Calculated properties

Task: estimate the DFT (r2SCAN) result for Ra2LuAsO6 (Fm-3m).
Answer: energy of formation -2.72 eV/atom

Q: What does DFT (r2SCAN) give for LaNi2In (Pmma)?
A: The energy of formation is -0.42 eV/atom.